DFT results

[r2SCAN] Ag (space group Fm-3m), nitrogen in an interstitial position, most stable site, N next to 6 Ag: N LVM energy (lowest of 3 modes, fixed host) = 46 meV, N vibrational energy ħω (middle of three modes, frozen host lattice) = 46 meV, highest N vibrational frequency ħω in the rigid-lattice approximation = 46 meV
[r2SCAN] Au (space group Fm-3m), nitrogen in an interstitial position, most stable site, N next to 4 Au: N LVM energy (lowest of 3 modes, fixed host) = 60 meV, N vibrational energy ħω (middle of three modes, frozen host lattice) = 60 meV, highest N vibrational frequency ħω in the rigid-lattice approximation = 60 meV